First-principles data

ωB97M-V//ωB97X-D3(BJ) run on the gas-phase dissociation CHClI⁺ → CHCl + I⁺ (remark: not checked against measurements; a ground state's spin is unsure) finished: D(0 K) = 4.58 eV
ωB97M-V//ωB97X-D3(BJ) run on the gas-phase dissociation Me2SO2⁺ → CH3SO2CH2 + H⁺, parent molecule: dimethyl sulfone (remark: not checked against measurements) finished: D(0 K) = 7.42 eV
ωB97M-V//ωB97X-D3(BJ) run on I⁻ + SnCl₃ dissociation channel of isolated SnCl₃I⁻ (remark: not checked against measurements) finished: D(0 K) = 2.02 eV
ωB97M-V//ωB97X-D3(BJ) run on the gas-phase dissociation SnS⁻ → Sn⁻ + S (remark: not checked against measurements) finished: D(0 K) = 4.63 eV
ωB97M-V//ωB97X-D3(BJ) run on F⁻ + HfF(OH) dissociation channel of isolated HfF₂(OH)⁻ (remark: not checked against measurements) finished: D(0 K) = 4.16 eV
ωB97M-V//ωB97X-D3(BJ) run on unimolecular decomposition RuH₂(CO)⁻ → CO + RuH₂⁻ in vacuum (remark: not checked against measurements) finished: D(0 K) = 2.15 eV
ωB97M-V//ωB97X-D3(BJ) run on gas-phase dissociation GaMe2(OtBu)⁺ → GaMe2 + OtBu⁺ (rearranged) (remark: not checked against measurements) finished: D(0 K) = 1.44 eV
ωB97M-V//ωB97X-D3(BJ) run on Cl⁻ + MoCl₄ dissociation channel of isolated MoCl₅⁻ (remark: not checked against measurements) finished: D(0 K) = 2.49 eV
ωB97M-V//ωB97X-D3(BJ) run on the gas-phase dissociation Mo(NtBu)2F2⁺ → Mo(NtBu)F2⁺ + NtBu (remark: not checked against measurements; the double hybrid and the other functionals disagree) finished: D(0 K) = 4.03 eV
ωB97M-V//ωB97X-D3(BJ) run on gas-phase dissociation AsMe2Ph⁺ → AsMePh + CH3⁺ (remark: not checked against measurements) finished: D(0 K) = 4.69 eV
ωB97M-V//ωB97X-D3(BJ) run on F⁻ + MoFCl₄ dissociation channel of isolated MoF₂Cl₄⁻ (remark: not checked against measurements; far from the other functionals) finished: D(0 K) = 4.53 eV
ωB97M-V//ωB97X-D3(BJ) run on gas-phase fragmentation of the MoOCl₂⁻ anion to MoOCl⁻ and atomic chlorine (remark: not checked against measurements; a ground state's spin is unsure) finished: D(0 K) = 5.08 eV
ωB97M-V//ωB97X-D3(BJ) run on gas-phase dissociation PMe2(NEt2)⁺ → PMe2 + NEt2⁺ (rearranged) (remark: not checked against measurements) finished: D(0 K) = 1.01 eV
ωB97M-V//ωB97X-D3(BJ) run on splitting of a free, rearranged SiHClI₂⁺ ion into neutral SiClI₂ and a singly charged hydrogen cation (remark: not checked against measurements) finished: D(0 K) = 7.74 eV
ωB97M-V//ωB97X-D3(BJ) run on gas-phase dissociation SnCl2(OiPr)⁻ → SnCl(OiPr) + Cl⁻ (remark: not checked against measurements) finished: D(0 K) = 2.08 eV
ωB97M-V//ωB97X-D3(BJ) run on the gas-phase dissociation C5F12⁺ → CF3CF2CF2CF2CF2⁺ + F, parent molecule: perfluoropentane (remark: not checked against measurements) finished: D(0 K) = 2.26 eV
ωB97M-V//ωB97X-D3(BJ) run on the gas-phase dissociation ZrCpCl3⁻ → ZrCpCl2⁻ + Cl (remark: not checked against measurements; a ground state's spin is unsure) finished: D(0 K) = 4.95 eV
ωB97M-V//ωB97X-D3(BJ) run on gas-phase dissociation ZnCl(StBu)⁻ → Zn(StBu)⁻ + Cl (remark: not checked against measurements) finished: D(0 K) = 3.67 eV
ωB97M-V//ωB97X-D3(BJ) run on the gas-phase dissociation (SiMe2O)3⁺ → C6H17O3Si3 (SMILES [CH2][Si]1(C)O[Si](C)(C)O[Si](C)(C)O1) + H⁺, parent molecule: hexamethylcyclotrisiloxane (remark: not checked against measurements) finished: D(0 K) = 8.64 eV
ωB97M-V//ωB97X-D3(BJ) run on reaction NiHF⁺(g, rearranged) → NiH⁺(g) + F(g) (remark: not checked against measurements) finished: D(0 K) = 4.93 eV
ωB97M-V//ωB97X-D3(BJ) run on gas-phase dissociation SeCl(OMe)⁻ → SeCl⁻ + OCH3 (remark: not checked against measurements) finished: D(0 K) = 1.55 eV
ωB97M-V//ωB97X-D3(BJ) run on gas-phase dissociation MgH(OEt)⁻ → MgH + OEt⁻ (remark: not checked against measurements) finished: D(0 K) = 2.68 eV
ωB97M-V//ωB97X-D3(BJ) run on gas-phase dissociation CF2BrCF2Br⁺ → CF2Br⁺ + CF2Br, parent molecule: 1,2-dibromotetrafluoroethane (remark: not checked against measurements) finished: D(0 K) = 1.52 eV
ωB97M-V//ωB97X-D3(BJ) run on reaction ZnS⁺(g) → Zn(g) + S⁺(g) (remark: not checked against measurements) finished: D(0 K) = 3.19 eV
ωB97M-V//ωB97X-D3(BJ) run on breakup of the loosely bound anionic complex AlCl₂(AsH₃)⁻ into free Cl⁻ and neutral AlCl(AsH₃) in vacuum (remark: not checked against measurements) finished: D(0 K) = 1.76 eV
ωB97M-V//ωB97X-D3(BJ) run on gas-phase fragmentation of the SnH₂F⁻ anion to SnH₂⁻ and atomic fluorine (remark: not checked against measurements) finished: D(0 K) = 5.08 eV
ωB97M-V//ωB97X-D3(BJ) run on gas-phase reaction SiCl₂(NiPr₂)⁻ → SiCl₂ + NiPr₂⁻ (remark: not checked against measurements) finished: D(0 K) = 3.73 eV
ωB97M-V//ωB97X-D3(BJ) run on the gas-phase dissociation C4H2⁺ → CHCC⁺ + CH, parent molecule: butadiyne (remark: not checked against measurements) finished: D(0 K) = 7.92 eV
ωB97M-V//ωB97X-D3(BJ) run on the gas-phase dissociation TaCl4Br⁺ → TaCl4⁺ + Br (remark: not checked against measurements) finished: D(0 K) = 0.22 eV
ωB97M-V//ωB97X-D3(BJ) run on gas-phase dissociation InH3(PH3)⁺ (in loosely held pieces) → InH2(PH3) + H⁺ (remark: not checked against measurements) finished: D(0 K) = 9.13 eV
ωB97M-V//ωB97X-D3(BJ) run on gas-phase dissociation BEtCl⁻ → BCl + C2H5⁻ (remark: not checked against measurements) finished: D(0 K) = 3.54 eV
ωB97M-V//ωB97X-D3(BJ) run on fragmentation of gas-phase AlH₂(NH₂)⁺ to NH₂⁺ and neutral AlH₂ (remark: not checked against measurements) finished: D(0 K) = 6.35 eV